{"formula": "orthorhombic CrVO4 (chromium vanadium oxide)", "sg": "Cmmm, #65", "case": "-3% strain along [001], no Poisson relaxation", "xc": "GGA-PBE", "N(E) within ~0.2 eV of EF [states/eV per atom]": 0.363, "spin polarization near the Fermi level [%]": 89.48, "largest on-site spin moment [μ_B]": 2.264, "strain energy Es [meV per atom]": 13.54, "σ (uniaxial, tension positive) [GPa]": -14.42, "experiment": "unstrained CrVO4 (Cmcm): ordered moment 2.1 μB (for Cr, 4.2 K)"}
{"formula": "monoclinic TaNbN (tantalum niobium nitride)", "sg": "Cm, #8", "case": "biaxially strained by +1.6% in the (001) plane", "xc": "WC", "N(E) within ~0.2 eV of EF [states/eV per atom]": 0.387}
{"formula": "ZrCoH3", "sg": "Cmcm", "case": "no spin", "xc": "vdW-DF-C09", "N(E) within ~0.2 eV of EF [states/eV per atom]": 0.507, "energy relative to the ferromagnetically initialized state [meV per Co atom]": 0.01}
{"formula": "cubic Ga4C (gallium carbide)", "sg": "P-43m, #215", "case": "under an applied pressure of 6 GPa", "xc": "SCAN", "N(E) within ~0.2 eV of EF [states/eV per atom]": 0.291}
{"formula": "fluorite-type PtAl2", "sg": "Fm-3m", "xc": "LDA", "N(E) within ~0.2 eV of EF [states/eV per atom]": 0.394, "Fermi-surface average of vF [10⁵ m/s]": 9.877}
{"formula": "orthorhombic WRuO4 (tungsten ruthenium oxide)", "sg": "Cmmm, #65", "case": "biaxially strained by -1.5% in the (100) plane", "xc": "GGA-PBEsol", "N(E) within ~0.2 eV of EF [states/eV per atom]": 0.445, "strain energy Es [meV per atom]": 10.33, "mean biaxial stress (tension positive) [GPa]": -10.38}
{"formula": "orthorhombic PtIrGeSi", "sg": "Pmn2_1, #31", "case": "+2% uniaxial deformation along [010]", "xc": "GGA-PBEsol", "N(E) within ~0.2 eV of EF [states/eV per atom]": 0.181, "strain energy Es [meV per atom]": 4.965, "σ (uniaxial, tension positive) [GPa]": 5.005}
{"formula": "monoclinic intermetallic Pd3In2Bi2", "sg": "C2/m, #12", "xc": "r²SCAN", "N(E) within ~0.2 eV of EF [states/eV per atom]": 0.404}
{"formula": "monoclinic Ta2Br (tantalum bromide)", "sg": "C2/m, #12", "case": "in the unit cell of Ta2Cl", "xc": "LDA", "N(E) within ~0.2 eV of EF [states/eV per atom]": 0.669, "Fermi-surface average of vF [10⁵ m/s]": 4.198}
{"formula": "epsilon-Fe", "xc": "GGA-PBE", "remark": "doubtful", "N(E) within ~0.2 eV of EF [states/eV per atom]": 1.279, "Fermi-surface average of vF [10⁵ m/s]": 3.515}
{"formula": "Ni4SiPd3", "sg": "Pm", "case": "on the lattice of Ni4SiGe3", "xc": "GGA-PBE", "N(E) within ~0.2 eV of EF [states/eV per atom]": 1.159, "spin polarization near the Fermi level [%]": -27.94, "largest on-site spin moment [μ_B]": 0.415}
{"formula": "trigonal ordered ZrS0.5Se1.5", "sg": "P3m1, #156", "xc": "GGA-PBE", "remark": "doubtful", "N(E) within ~0.2 eV of EF [states/eV per atom]": 0.214}